Computed values

When a freestanding (011)-oriented HfO2 thin film 6 cation layers thick, cut from the ferroelectric orthorhombic Pca2_1 phase (c as the polar axis, uptake of 3 H2O per surface plus transfer of 1 H⁺ from the positive to the negative surface, cell area 37 Å²) is calculated with one-shot HSE06 on r²SCAN+rVV10 orbitals and geometries (remark: not checked against measurements; some molecules are loosely bound and turn easily; sensitive to the arrangement of H; the k-mesh can miss a band edge), the ionization energy (IE) of the surface toward which the polarization points is 7.26 eV, the ionization potential of the negatively polarized surface is 7.47 eV, the EA of the positively polarized surface is 0.88 eV, the electron affinity (negative polarization face) is 1.09 eV and the calculated band gap (counting any surface states) is 6.38 eV.

We ran one-shot HSE06 on r²SCAN+rVV10 orbitals and geometries on a free-standing (101) film of 8 cation layers cut from polar orthorhombic (Pca21) ZrO2 (polar axis c, at +1.5% biaxial strain, with 1 × (OH⁻ added on the positive face and H⁺ added on the negative face) per 38 Å² cell) (remark: this method missed its lab check; sensitive to the arrangement of H; the k-mesh can miss a band edge) and found that its ionisation energy from the bulk band edge (polarisation's positive face) is 8.16 eV and its E_vac − E_VBM(bulk) at the negative polar surface is 6.72 eV.

We ran r²SCAN+rVV10 on a slab model of the tetragonal Hf0.5Zr0.5O2 (101) surface (P42/nmc, free-standing, 5 cation layers) (3.6 x 3.6 x 5.2 Å reference cell for hkl, interleaved Hf and Zr planes, top and bottom surfaces each with 6 H2O adsorbed per 45 Å² cell) (remark: the same calculation in HSE06 missed its lab check; some molecules are loosely bound and turn easily; sensitive to the arrangement of H; the k-mesh can miss a band edge) and found that its ionisation energy from the bulk band edge (face with the higher vacuum level) is 5.77 eV and its ionisation potential from the bulk valence band maximum at the lower-vacuum-level face is 5.70 eV.